The (001) face of mercury thallium indium phosphide HgTlIn2P4 (I-42m, #121) was studied in r2SCAN+rVV10, where its surface energy equals 0.52 J/m².
The (10-11) face of aluminum tantalum nitride Al3TaN4 (P3m1, #156) was studied in r²SCAN, where its surface energy equals 2.32 J/m².
Within r²SCAN, the (111) surface of Tb2CdS4 (Pnma) is found to have a surface energy of 0.74 J/m².
Within r²SCAN, the (010) surface of HfSnO4 (Amm2) is found to have a surface energy of 1.24 J/m².